We ran TASK on O_i near the SiO2/Si0.75Ge0.25(001) interface, Si0.75Ge0.25 coherently strained to Si (0.8 Å into the Si0.75Ge0.25 from interface 2, bonded to 2 Si at charge 0, bonded to 2 Si at charge -2) (remark: one site in one model; a metastable level in HSE06; its rebonding leaves an atom further out short of a bond; the same calculation in HSE06 missed its lab check) and found that its -1/-2 trap level above the Si0.75Ge0.25 valence band edge is 0.30 eV. When a near-interface V_Si for HfO2/SiO2 on Si0.75Ge0.25(001) with the in-plane lattice constant of Si (3.1 Å into the Si0.75Ge0.25 from interface 1, the upper (001) face of Si0.75Ge0.25 against SiO2) is calculated with r²SCAN (remark: one site in one model; a metastable level in HSE06; a nearby site is lower; a lower state of another sort isn't counted; the same calculation in HSE06 missed its lab check), the 0/-1 trap level above the Si0.75Ge0.25 valence band edge is 0.22 eV. When a Ge vacancy near the interface of pseudomorphic Si on Si0.75Ge0.25(001) (2.1 Å into the Si0.75Ge0.25 from interface 1, at a site bonded to 4 Si) is calculated with TASK (remark: one site in one model; one charge is only metastable; a nearby site is lower; a lower state of another sort isn't counted; the same calculation in HSE06 missed its lab check), the +1/0 trap level above the Si0.75Ge0.25 valence band edge is -0.18 eV.